Task: estimate the r²SCAN result for Mg8Rh2In (C2/m, No. 12).
Answer: interband ε2 (3 eV) 7.7 and interband ε2 (5 eV) 2.7

Task: estimate the r2SCAN+rVV10 result for Ag2InBi2 (P2_1/m, No. 11).
Answer: interband ε2 (3 eV) 8.9 and interband ε2 (5 eV) 3.8

Q: What does r²SCAN give for Sc4Ni3Al16 (P4/mmm, No. 123)?
A: The interband ε2 (0.5 eV) is 44, the interband ε2 (0.75 eV) is 46, the interband ε2 (1 eV) is 36, the interband ε2 (1.25 eV) is 27, the interband ε2 (1.5 eV) is 27 and the interband ε2 (2 eV) is 24.

Task: estimate the r²SCAN result for Ni12B5As (Immm, No. 71).
Answer: interband ε2 (3 eV) 9.6 and interband ε2 (5 eV) 7.7

Q: What does r²SCAN give for Sc6C2O3N (C2/m)?
A: The interband ε2 (0.5 eV) is 0.79, the interband ε2 (0.75 eV) is 0.23, the interband ε2 (1 eV) is 0.10, the interband ε2 (1.25 eV) is 0.05, the interband ε2 (1.5 eV) is 0.06 and the interband ε2 (2 eV) is 1.9.

Q: What does r²SCAN give for YSc3Ag4 (P4/mmm)?
A: The interband ε2 (3 eV) is 7.5 and the interband ε2 (5 eV) is 5.5.

Q: What does r²SCAN give for HfZn12 (I4/mmm, No. 139)?
A: The interband ε2 (0.5 eV) is 55, the interband ε2 (0.75 eV) is 41, the interband ε2 (1 eV) is 32, the interband ε2 (1.25 eV) is 27, the interband ε2 (1.5 eV) is 28 and the interband ε2 (2 eV) is 31.

Q: What does r²SCAN give for SrRhIrGe2 (P4/nmm)?
A: The interband ε2 (3 eV) is 8.0 and the interband ε2 (5 eV) is 5.1.

Task: estimate the r²SCAN result for Hf2AuSb3 (P-4m2).
Answer: interband ε2 (0.5 eV) 36, interband ε2 (0.75 eV) 36, interband ε2 (1 eV) 27, interband ε2 (1.25 eV) 19, interband ε2 (1.5 eV) 17 and interband ε2 (2 eV) 17

Task: estimate the r²SCAN result for BaPdIn2Ge (I4mm, No. 107).
Answer: interband ε2 (3 eV) 11 and interband ε2 (5 eV) 5.9

Q: What does r²SCAN give for BaAu2As2 (C2/m, No. 12)?
A: The interband ε2 (3 eV) is 14 and the interband ε2 (5 eV) is 6.8.

Task: estimate the r²SCAN result for Mg2NiIr3Sn4 (P-4m2, No. 115).
Answer: interband ε2 (0.5 eV) 63, interband ε2 (0.75 eV) 43, interband ε2 (1 eV) 35, interband ε2 (1.25 eV) 30, interband ε2 (1.5 eV) 26 and interband ε2 (2 eV) 20

Task: estimate the r²SCAN result for Nb4GaC2S (P-6m2, No. 187).
Answer: interband ε2 (0.5 eV) 71, interband ε2 (0.75 eV) 68, interband ε2 (1 eV) 54, interband ε2 (1.25 eV) 29, interband ε2 (1.5 eV) 26 and interband ε2 (2 eV) 15

Task: estimate the r²SCAN result for Cr3MnAl2 (P4mm).
Answer: interband ε2 (0.5 eV) 39, interband ε2 (0.75 eV) 22, interband ε2 (1 eV) 20, interband ε2 (1.25 eV) 25, interband ε2 (1.5 eV) 26 and interband ε2 (2 eV) 22

Q: What does r²SCAN give for TiPt2Ga2 (Pmmn, No. 59)?
A: The interband ε2 (0.5 eV) is 41, the interband ε2 (0.75 eV) is 40, the interband ε2 (1 eV) is 31, the interband ε2 (1.25 eV) is 24, the interband ε2 (1.5 eV) is 25 and the interband ε2 (2 eV) is 21.

Q: What does r²SCAN give for CaPd2Ge (Pnma)?
A: The interband ε2 (3 eV) is 10 and the interband ε2 (5 eV) is 5.0.

Q: What does r²SCAN give for ScHf2Ir3 (P4/mmm, No. 123)?
A: The interband ε2 (0.5 eV) is 44, the interband ε2 (0.75 eV) is 30, the interband ε2 (1 eV) is 25, the interband ε2 (1.25 eV) is 22, the interband ε2 (1.5 eV) is 19 and the interband ε2 (2 eV) is 19.

Q: What does r²SCAN give for YRhSn (P-62m)?
A: The interband ε2 (0.5 eV) is 30, the interband ε2 (0.75 eV) is 20, the interband ε2 (1 eV) is 18, the interband ε2 (1.25 eV) is 17, the interband ε2 (1.5 eV) is 19 and the interband ε2 (2 eV) is 17.

Q: What does r²SCAN give for Mg2In2Ga15 (R-3m, No. 166)?
A: The interband ε2 (0.5 eV) is 221, the interband ε2 (0.75 eV) is 123, the interband ε2 (1 eV) is 90, the interband ε2 (1.25 eV) is 75, the interband ε2 (1.5 eV) is 55 and the interband ε2 (2 eV) is 30.

Q: What does r²SCAN give for YCu2Al2 (I4/mmm)?
A: The interband ε2 (3 eV) is 10 and the interband ε2 (5 eV) is 7.3.

Q: What does r²SCAN give for Sr3Zn2Ge2 (C2/m, No. 12)?
A: The interband ε2 (3 eV) is 9.9 and the interband ε2 (5 eV) is 5.6.

Task: estimate the r2SCAN+rVV10 result for Ca2SnAs2 (P4/mbm, No. 127).
Answer: interband ε2 (3 eV) 15 and interband ε2 (5 eV) 6.8

Task: estimate the r²SCAN result for ScRhCuZn (I-4m2, No. 119).
Answer: interband ε2 (3 eV) 15 and interband ε2 (5 eV) 8.9

Q: What does r²SCAN give for Ti2Ta3Ge3 (P6_3/mcm, No. 193)?
A: The interband ε2 (0.5 eV) is 60, the interband ε2 (0.75 eV) is 38, the interband ε2 (1 eV) is 27, the interband ε2 (1.25 eV) is 21, the interband ε2 (1.5 eV) is 18 and the interband ε2 (2 eV) is 22.